DFT results

ScHf2Co9 [R-3m] / r²SCAN / unscreened plasma frequency: 2.83 eV / Fermi velocity vF (rms): 2.08 ×10⁵ m/s / product of electrical resistivity ρ and carrier mean free path λ: 16.6 ×10⁻¹⁶ Ω m² / lowest Drude plasma frequency: 2.61 eV / highest plasma frequency ωp in any direction: 2.94 eV / ρ0λ along the best axis: 15.4 ×10⁻¹⁶ Ω m²
SmAu3Al7 [R-3c] / r²SCAN / unscreened plasma frequency: 3.58 eV / Fermi velocity vF (rms): 7.08 ×10⁵ m/s / product of electrical resistivity ρ and carrier mean free path λ: 28.4 ×10⁻¹⁶ Ω m² / lowest Drude plasma frequency: 2.14 eV / highest plasma frequency ωp in any direction: 4.11 eV / ρ0λ along the best axis: 22.1 ×10⁻¹⁶ Ω m²
SrZnAl [Pnma] / r²SCAN / unscreened plasma frequency: 3.47 eV / Fermi velocity vF (rms): 4.17 ×10⁵ m/s / product of electrical resistivity ρ and carrier mean free path λ: 19.0 ×10⁻¹⁶ Ω m² / lowest Drude plasma frequency: 2.66 eV / highest plasma frequency ωp in any direction: 4.19 eV / ρ0λ along the best axis: 13.3 ×10⁻¹⁶ Ω m²
VRu2Zn [Cmcm] / r²SCAN / unscreened plasma frequency: 3.59 eV / Fermi velocity vF (rms): 2.99 ×10⁵ m/s / product of electrical resistivity ρ and carrier mean free path λ: 12.7 ×10⁻¹⁶ Ω m² / lowest Drude plasma frequency: 3.22 eV / highest plasma frequency ωp in any direction: 3.95 eV / ρ0λ along the best axis: 10.3 ×10⁻¹⁶ Ω m²
anti-post-perovskite V3PN / r²SCAN / unscreened plasma frequency: 3.58 eV / Fermi velocity vF (rms): 2.95 ×10⁵ m/s / product of electrical resistivity ρ and carrier mean free path λ: 12.0 ×10⁻¹⁶ Ω m² / lowest Drude plasma frequency: 2.89 eV / highest plasma frequency ωp in any direction: 3.92 eV / ρ0λ along the best axis: 9.97 ×10⁻¹⁶ Ω m²
Rh5Zn4Ga [P4/mmm] / r²SCAN / unscreened plasma frequency: 6.28 eV / Fermi velocity vF (rms): 7.32 ×10⁵ m/s / product of electrical resistivity ρ and carrier mean free path λ: 9.39 ×10⁻¹⁶ Ω m² / lowest Drude plasma frequency: 5.34 eV / highest plasma frequency ωp in any direction: 6.71 eV / ρ0λ along the best axis: 8.18 ×10⁻¹⁶ Ω m²
CaLa3Y3Se8 [R-3m] / r²SCAN+rVV10 / unscreened plasma frequency: 3.88 eV / Fermi velocity vF (rms): 7.39 ×10⁵ m/s / product of electrical resistivity ρ and carrier mean free path λ: 25.3 ×10⁻¹⁶ Ω m² / lowest Drude plasma frequency: 3.77 eV / highest plasma frequency ωp in any direction: 3.94 eV / ρ0λ along the best axis: 24.8 ×10⁻¹⁶ Ω m²
YScPt [P-62m] / r²SCAN / unscreened plasma frequency: 2.36 eV / Fermi velocity vF (rms): 2.15 ×10⁵ m/s / product of electrical resistivity ρ and carrier mean free path λ: 23.0 ×10⁻¹⁶ Ω m² / lowest Drude plasma frequency: 1.59 eV / highest plasma frequency ωp in any direction: 3.42 eV / ρ0λ along the best axis: 12.8 ×10⁻¹⁶ Ω m²